Computed values

Q: What does HSE06 give for the point defect Ca(Al) in corundum (aluminium oxide) (charge 0, spin 1/2, about C1 symmetry, nucleus: Al with 6 O at 1.80 to 2.03 Å, 1.96 Å from the atom with the most spin) (remark: the isotropic part lacks core polarization)?
A: The aluminum-27 A-tensor principal value closest to zero is -13.4 MHz, the intermediate-magnitude principal value of the ²⁷Al hyperfine tensor is -14.5 MHz and the aluminum-27 A-tensor principal value with the largest magnitude is -15.6 MHz.